DFT results

| formula | space group | functional | remark | formation energy [eV/atom] | observed |
|---|---|---|---|---|---|
| Pd3TeS3Se2 | P3m1 | rev-vdW-DF2 | - | -0.3 | - |
| Au3AgIn2 | P3m1 | optB88-vdW | doubtful: it includes the strain energy of another functional's geometry | 0.0 | - |
| Sc5SeP4 | R-3m | r²SCAN+rVV10 | - | -1.8 | - |
| KGdSeS | P2/m | SevenNet-l3i5+D3(BJ) (machine-learned potential) | - | -1.9 | - |
| TaAg2Al5 | I4/mmm | BLYP | doubtful: it includes the strain energy of another functional's geometry | -0.1 | - |
| Hf3GaC (hafnium gallium carbide) | Cmcm | PET-OMat-S (machine-learned potential) | - | -0.7 | - |
| TiAu5As | P4/mmm | DFT-r2SCAN | - | -0.1 | - |
| MgRh5P (magnesium rhodium phosphide) | P4/mmm | DFT-PBEsol | - | -0.4 | - |
| La2AsSe | Fmmm | DFT-r2SCAN | - | -2.1 | - |
| Ru-Cu-Co compound RuCu3Co5 | I-4m2 | PET-OMat-S (machine-learned potential) | - | 0.7 | - |
| Co2FeNi3 | P4/mmm | DFT-HSE06 | doubtful: it includes the strain energy of another functional's geometry | -0.1 | - |
| HfFeCoSi (hafnium iron cobalt silicide) | P4_222 | DFT-PBEsol | - | -0.5 | - |
| Ta-Nb-Ru compound Ta2Nb2Ru5 | Immm | DFT-HSE06 | - | -0.3 | - |
| SbS2 | Pa-3 | PET-OMAD-S (machine-learned potential) | doubtful: it includes the strain energy of another functional's geometry | 0.0 | - |
| ordered Cd0.5Zn0.5Te | Pna2_1 | PBEsol+D3(BJ) | doubtful: it includes the strain energy of another functional's geometry | -0.3 | - |
| Mn3Mg3Se2Te4 | Cm | DFT-r2SCAN | doubtful: it includes the strain energy of another functional's geometry | -0.9 | - |
| Sn3SeTe2 | C2/c | vdW-DF2 | doubtful: it includes the strain energy of another functional's geometry | -0.3 | - |
| Ta-Al-Co-Ni compound TaAlCo3Ni | R3m | DFT-PBEsol | - | -0.3 | - |
| Au3Al | I4/mcm | MACE-MPA-0 (machine-learned potential) | - | -0.2 | - |
| La3Ni2O7 | I4/mmm | optB88-vdW | doubtful: it includes the strain energy of another functional's geometry | -2.8 | - |
| SnMo3S2Se6 | P3m1 | r²SCAN+D3(BJ) | - | -0.6 | - |
| Pb2SeTe | Pmn21 | MACE-MPA-0 (machine-learned potential) | doubtful: it includes the strain energy of another functional's geometry | -0.5 | - |
| Ti-Nb-Pt-Al compound TiNbPt3Al3 | Pmm2 | DFT-HSE06 | doubtful: it includes the strain energy of another functional's geometry | -0.8 | - |
| Sr2CoVO6 (strontium cobalt vanadium oxide) | Fm-3m | MS2 | doubtful: it includes the strain energy of another functional's geometry | -2.5 | - |
| Zn2Ti2SnO8 (zinc titanium tin oxide) | C2/m | DFT-HSE06 | - | -2.3 | - |
| WAs (tungsten arsenide) | P4/nmm | DFT-HSE06 | doubtful: it includes the strain energy of another functional's geometry | 0.1 | - |
| Fe-Co-Pt compound Fe3Co4Pt3 | P3m1 | DFT-PBEsol | - | 0.1 | - |
| MgCd2Hg2S5 (magnesium cadmium mercury sulfide) | C2/m | PET-OMAD-S (machine-learned potential) | - | -0.5 | - |
| MoPd5Si4 (molybdenum palladium silicide) | P4/mmm | MS-B86bl | - | -0.3 | - |
| Ca4Au3Sb (calcium gold antimonide) | I4/mmm | PET-MAD-S 1.6 (machine-learned potential) | - | -0.9 | - |
| NaC (sodium carbide) | Immm | LAK | doubtful: it includes the strain energy of another functional's geometry | 0.0 | Na2C2 (I41/acd): formation enthalpy 17.16 kJ/mol (298 K) |
| SnGa2GeP4 | Fmm2 | WC | doubtful: it includes the strain energy of another functional's geometry | -0.1 | - |